* BeHg5Te6 (Cm, no. 8), (010) facet, 6.7 Å thick: HSE06 E_vac − E_CBM 3.73 eV
* AgCl, (001) slab, approximately 8 Å thick: LDA E_vac − E_CBM 4.41 eV
* InP (P4_2/mnm, no. 136), (100) facet, 7.2 Å thick: HSE12s E_vac − E_CBM 3.73 eV; vs measured: InP (F-43m): electron affinity 4.3 eV ((100) face, cleaned and annealed surface, UV photoemission)
* Ruddlesden-Popper Ba2ZrO4 (I4/mmm), (100) surface, 8.3 Å film: HSE06 E_vac − E_CBM 0.82 eV
* SrAl2TiO6 (C2/c, no. 15), (010) facet, 11.0 Å thick: AM05 E_vac − E_CBM 3.70 eV
* NiAs-type BaO, (11-20) facet, 3.7 Å thick: r2SCAN+rVV10 E_vac − E_CBM 0.71 eV; vs measured: BaO (Fm-3m): electron affinity 1.3 eV
* LaPtI (P-3m1, no. 164), two-dimensional (2D) nanosheet, 2-layer: mBEEF E_vac − E_CBM 4.20 eV
* AgBSe2, neutral Ag-on-Se antisite (3-fold site) in a sheet, calculated in a cell of 32 atoms: r2SCAN (remark: doubtful) E_vac − E_CBM 4.07 eV